crystal & space group & case & functional & remark & result & observed \\
\hline
Ag4Zn2SnGeS8 & P1 & - & HSE06 & - & ΔE$_{f}$ -0.50 eV per atom & - \\
Ga$_{4}$NAs$_{3}$ & Cm & - & PET-OMAD-S (machine-learned potential) & - & ΔE$_{f}$ -0.22 eV per atom & - \\
MgZnCd$_{2}$Te$_{4}$ & Cm & - & PET-MAD-S 1.6+D3(BJ) (machine-learned potential) & - & transverse sound velocity v$_{t}$ of the polycrystalline aggregate 1.693 km s⁻¹; θ$_{D}$ from elastic constants 177.5 K & - \\
HfSSe & P6$_{3}$mc & - & DD-RSH-CAM & - & calculated energy band gap 1.61 eV & - \\
CsKPb$_{2}$O$_{3}$ & C2 & - & r2SCAN & - & mass density 6.083 g/cc; average distance from each atom to its closest neighbor 2.402 Å; length of lattice vector a 12.49 Å; cell length b 8.831 Å; cell length c 8.827 Å; conventional unit-cell parameter β 134.6 degrees & - \\
ZnGaAlS2O2 & C2 & +2% biaxial strain in the (001) plane, other dimensions held & r2SCAN & - & lowest optical-branch frequency at the BZ center (negative for an imaginary mode) 101.7 cm^-1 & - \\
orthorhombic WP & - & - & r2SCAN+SOC & - & electronic DOS in a window of about ±0.2 eV centered on the Fermi energy 0.374 states/eV per atom & - \\
RuGa$_{2}$ & Fddd & - & r2SCAN & - & first-shell Ga bond distance (max.) 2.775 Å & - \\
TaRhCo & P6$_{3}$/mmc & - & HSE06 & - & volume per atom 13.5 Å^3/atom & - \\
K2SiH6 & P-3m1 & - & PET-OMat-S+D3(BJ) (machine-learned potential) & - & lowest optical-branch frequency at the BZ center (negative for an imaginary mode) 119.7 cm^-1 & - \\
Sn$_{3}$GeO$_{4}$ & I4mm & - & r2SCAN+rVV10 & - & mass density 6.266 g/cc; average distance from each atom to its closest neighbor 2.120 Å; length of lattice vector a 5.275 Å; cell length c 9.387 Å; average distance between Sn and its 4 nearest neighbours 2.213 Å; average distance between Ge and its 4 nearest neighbours 2.065 Å & - \\
Sc$_{4}$NbTe$_{4}$ & C2/m & - & PBEsol & - & ΔE$_{f}$ -0.88 eV per atom & - \\
Ca2AuO2I & R-3m & - & r2SCAN & - & electron effective mass 0.58 m_e & - \\
Pd$_{5}$Sn & R32 & - & PET-OMat-S (machine-learned potential) & - & stiffness matrix element C44 29.78 GPa; Poisson's ratio ν$_{H}$ in the Hill approximation 0.384; polycrystalline longitudinal elastic wave velocity v$_{l}$ 4.195 km s⁻¹; transverse sound velocity v$_{t}$ of the polycrystalline aggregate 1.819 km s⁻¹; θ$_{D}$ from elastic constants 242.4 K & - \\
LaRu$_{2}$Ga$_{2}$C & P4/mmm & - & r2SCAN-L & doubtful: it includes the strain energy of another functional's geometry & ΔE$_{f}$ -0.48 eV per atom & - \\
CaNiAu & Imma & - & PET-OMat-S (machine-learned potential) & - & ΔE$_{f}$ -0.46 eV per atom & - \\
AuZn2AlTe4 & I-42m & - & mBJ & - & electron effective mass 0.14 m_e & - \\
TaMoRuPt & Pmmm & - & HSE06 & - & electronic DOS in a window of about ±0.2 eV centered on the Fermi energy 0.588 states/eV per atom; mean Fermi speed 6.660 10⁵ m/s & - \\
In$_{2}$AlGaSe$_{6}$ & P1 & - & AM05 & - & calculated direct gap E$_{g}$,dir 1.048 eV & - \\
InSiO3 & P-31m & - & PBEsol+D3(BJ) & - & volume per atom 13.3 Å^3/atom & - \\
GaAl3N2Bi2 & Cmm2 & - & PBEsol & - & ΔE$_{f}$ -0.25 eV per atom & - \\
Sc$_{2}$InAl$_{2}$N$_{5}$ & C2/m & +2% biaxial strain in the (001) plane, other dimensions held & r2SCAN & - & average distance from each atom to its closest neighbor 2.096 Å; shortest center-to-vertex distance in the N coordination polyhedron 2.044 Å; first-shell N bond distance (max.) 2.406 Å & - \\
Sn$_{3}$Pb$_{5}$O$_{12}$ & P1 & - & HSE06 & doubtful: it includes the strain energy of another functional's geometry & ΔH$_{mix}$ relative to Pb$_{2}$O$_{3}$ (P21/c) and Sn$_{2}$O$_{3}$ (P21/c) -72.06 meV atom⁻¹ & - \\
CsKNa$_{2}$C$_{4}$ & Pmm2 & - & r2SCAN & doubtful & harmonic average of the effective mass of holes over crystal directions 1.856 m_e & - \\
CuBSe$_{2}$ & C2/m & - & optB88-vdW & - & electronic DOS in a window of about ±0.4 eV centered on the Fermi energy 0.226 states/eV per atom & - \\
ZrTa$_{2}$C$_{2}$ & Immm & - & PET-OMAD-S (machine-learned potential) & - & volume per atom 13.6 Å^3/atom & - \\
IrPt$_{2}$Al$_{2}$ & P$\bar{3}$m1 & - & r2SCAN+rVV10 & - & ΔE$_{f}$ -0.85 eV per atom & - \\
CuPt-ordered GaAlAs2 & R3m & +0.75% biaxial strain in the (0001) plane & HSE12s & - & calculated direct gap E$_{g}$,dir 1.674 eV & - \\
Y2AgAuTe & P-6m2 & at 6 GPa & WC & - & volume per atom 23.9 Å^3/atom & - \\
Fe$_{9}$Zn$_{2}$Cd & Cmmm & - & TM & doubtful: it includes the strain energy of another functional's geometry & ΔH$_{mix}$ relative to Fe$_{3}$Zn (P4/mmm) and Fe$_{3}$Cd (P4/mmm) 55.36 meV atom⁻¹ & - \\
cubic MnZrF$_{6}$ & Fm$\bar{3}$m & -1% biaxial strain in the (001) plane & PBEsol & - & calculated energy band gap 2.18 eV & - \\
SiO2 & Pnma & - & PBEsol & - & lattice thermal conductivity (κ$_{xx}$ + κ$_{yy}$ + κ$_{zz}$)/3 at 300 K 19.32 W m-1 K-1; isotropic average of the lattice thermal conductivity tensor at 300 K in the absence of isotopic disorder 19.40 W m-1 K-1 & SiO2 (amorphous, vitreous silica): thermal conductivity 1.38 W/(m K) (298 K) \\